Computed values

According to r2SCAN+rVV10, Ba2Bi2O2S3 (space group C2/m) has a 5p-projected electron count per Ba site in the occupied bands of 5.9, a DOS-weighted average of E − E_VBM over occupied Ba 5p states of -11.56 eV, a 6s-projected electron count per Bi site in the occupied bands of 1.8, a DOS-weighted average of E − E_VBM over occupied Bi 6s states of -9.37 eV, a 6p-projected electron count per Bi site in the occupied bands of 1.8 and a DOS-weighted average of E − E_VBM over occupied Bi 6p states of -3.42 eV.

According to DFT (r2SCAN), Pt2Pd6Zr (space group #12) has a 4d-projected electron count per Zr site in the occupied bands of 2.7, a Zr 4d-band center vs. EF (occupied states) of -3.19 eV, a 4d-projected electron count per Pd site in the occupied bands of 9.3, a Pd 4d-band center vs. EF (occupied states) of -2.65 eV, a 5d-projected electron count per Pt site in the occupied bands of 9.0 and a Pt 5d-band center vs. EF (occupied states) of -2.94 eV.

According to r2SCAN+U, NiBiLa2O6 (space group #14) has a 5d-projected electron count per La site in the occupied bands of 1.1, a La 5d-band center vs. EF (occupied states) of -3.73 eV, a 4f-projected electron count per La site in the occupied bands of 0.2, a La 4f-band center vs. EF (occupied states) of -2.86 eV, a 6s-projected electron count per Bi site in the occupied bands of 1.4 and a Bi 6s-band center vs. EF (occupied states) of -8.90 eV.

According to DFT (r2SCAN), In2Pd4YBa (space group #187) has a 5p-projected electron count per Ba site in the occupied bands of 6.0, a Ba 5p-band center vs. EF (occupied states) of -13.79 eV, a 4d-projected electron count per Y site in the occupied bands of 1.9, an Y 4d-band center vs. EF (occupied states) of -2.67 eV, a 4d-projected electron count per Pd site in the occupied bands of 9.4 and a Pd 4d-band center vs. EF (occupied states) of -3.04 eV.

According to DFT (r2SCAN), RuPaB4 (space group #65) has a 2p-projected electron count per B site in the occupied bands of 2.3 and a B 2p-band center vs. EF (occupied states) of -4.93 eV.

According to DFT (r2SCAN), GaPd5Te (space group #123) has a 4d-projected electron count per Pd site in the occupied bands of 9.3, a Pd 4d-band center vs. EF (occupied states) of -3.25 eV, a 4s-projected electron count per Ga site in the occupied bands of 1.2, a Ga 4s-band center vs. EF (occupied states) of -7.09 eV, a 4p-projected electron count per Ga site in the occupied bands of 2.0 and a Ga 4p-band center vs. EF (occupied states) of -4.22 eV.

According to DFT (r2SCAN), Sn3Au5La2 (space group #15) has a 5d-projected electron count per La site in the occupied bands of 2.1, a La 5d-band center vs. EF (occupied states) of -2.35 eV, a 4f-projected electron count per La site in the occupied bands of 0.2, a La 4f-band center vs. EF (occupied states) of -1.82 eV, a 5d-projected electron count per Au site in the occupied bands of 9.6 and an Au 5d-band center vs. EF (occupied states) of -4.88 eV.

According to DFT (r2SCAN), SnCu2S2 (space group #6) has a 3d-projected electron count per Cu site in the occupied bands of 9.7, a DOS-weighted average of E − E_VBM over occupied Cu 3d states of -2.37 eV, a 5s-projected electron count per Sn site in the occupied bands of 1.9, a DOS-weighted average of E − E_VBM over occupied Sn 5s states of -6.20 eV, a 5p-projected electron count per Sn site in the occupied bands of 1.7 and a 3p-projected electron count per S site in the occupied bands of 4.8.